Formula  Symmetry  Case  Functional  Remark  Result
4H-SiC  P63mc  P on Si's site next to S on C's site, 4H polytype, charge +1, on the Si site with 4 C at 1.88 to 1.89 Å and the C site with 4 Si at 1.88 to 1.90 Å  r2SCAN  -  average partial charge from Bader analysis of 3 carbon atoms 2.1 Å away from the defect center -2.49 e; average partial charge from Bader analysis of 3 silicon atoms 2.9 Å away from the defect center 2.73 e; average partial charge from Bader analysis of 4 carbon atoms 3.4 Å away from the defect center -2.73 e; average partial charge from Bader analysis of 3 silicon atoms 3.5 Å away from the defect center 2.73 e; average partial charge from Bader analysis of 3 carbon atoms 4.1 Å away from the defect center -2.74 e
clean m-HfO2(-111)  -  C atom (in C4H12NSi; bonded to 3 H and C; one of 2 alike) of the adsorbed product of the step SiH2(NEt2)2 → SiH2(NEt2)* + NEt2*, adsorbate coverage of 0.76 per nm²  r2SCAN on r2SCAN+rVV10 geometries  the product may have lower forms  atoms-in-molecules (AIM) charge on C in the ground state 0.01 e; Bader charge of C with the core hole (hole charge included) -1.11 e; screening electrons gained by the adsorbate with the core hole (Bader count, which overstates charge transfer) 0.13; CLS_max − CLS_min for C 1s over like atoms (initial state) 0.07 eV
hydroxylated m-ZrO2(-111) slab with 4.5 bridge-bonded OH per nm² of surface  -  C atom (in C2H6Ga; bonded to 3 H and Ga; one of 2 alike) of the adsorbed product of the step O-H* + GaMe3 → O-GaMe2* + CH4, adsorbate coverage of 0.75 per nm²  r2SCAN on r2SCAN+rVV10 geometries  the product may have lower forms  atoms-in-molecules (AIM) charge on C in the ground state -0.49 e; Bader charge of C with the core hole (hole charge included) -1.24 e; screening electrons gained by the adsorbate with the core hole (Bader count, which overstates charge transfer) 0.17; CLS_max − CLS_min for C 1s over like atoms (initial state) 0.06 eV
OH-terminated α-cristobalite SiO2(101) bearing 4.9 single Si–OH groups per square nanometer  -  C atom (in C5H14OSbSeSi; bonded to 3 H and Si; one of 3 alike) of the adsorbed product of the step O-Sb(OEt)2* + Se(SiMe3)2 → O-Sb(OEt)(Se(SiMe3))* + SiMe3(OEt) (earlier: Sb(OEt)3 binds at O-H and loses OEt as EtOH), adsorbate coverage of 0.61 per nm²  r2SCAN on r2SCAN+rVV10 geometries  the product may have lower forms; less sure, as electrons probably drifted into a level that the hole pulls down  Bader charge of C with the core hole (hole charge included) -1.39 e; screening electrons gained by the adsorbate with the core hole (Bader count, which overstates charge transfer) 0.08